* grain boundary diffusion of B along the Σ3(111)[1-10] symmetric tilt boundary of fcc Ir: DFT (PBEsol) (remark: the same calculation in r2SCAN missed its lab check) barrier to interstitial diffusion of B along [1-10] 1.88 eV, barrier to interstitial diffusion of B along [11-2] 1.88 eV